Simulation summary

We ran DFT (PBEsol) on the (001) face of monoclinic Si (C2/m) (12.5 Å film, hydrogen-capped) and found that its ionization potential (IP) is 4.44 eV.
When the (001) face of orthorhombic intermetallic LaZr2Sn (Cmcm) (4.4 Å film) is calculated with r2SCAN meta-GGA, the ionization potential (IP) is 3.28 eV.
We ran r2SCAN meta-GGA on the (11-20) surface of CsSrSbBr6 (P312) (15.2 Å film) (remark: doubtful: the cells may differ in a second way, such as a distortion that only some of them made, so their differences needn't come from the stated change) and found that its ionization potential (IP) is 6.54 eV.
When the (100) face of orthorhombic Cu2SiS3 (Cmc2_1) (5.4 Å film) is calculated with r2SCAN meta-GGA, the ionization potential (IP) is 5.27 eV.